B2GP-PLYP-D3(BJ)//ωB97X-D3(BJ) predicts that ion-pair production in the gas phase (e + IrCl2Br → IrClBr⁺ + Cl⁻ + e) (remark: not checked against measurements; a ground state's spin is unsure) has a thermochemical threshold E_th(0 K) of 8.76 eV.